First-principles data

## Ni$_{9}$AuSn$_{2}$ in P4/mmm
r2SCAN results
remark: doubtful
average volume per atom: 12.5 Å³/atom

## MgRuIrSn in F$\bar{4}$3m
PBEsol results
computed E$_{g}$: 0.00 eV

## NaYSn$_{2}$O$_{6}$ in P4/mmm
PBEsol results
average volume per atom: 12.9 Å³/atom

## Hf4NiGa in P4/mcc
HISS+SOC results
computed E$_{g}$: 0.00 eV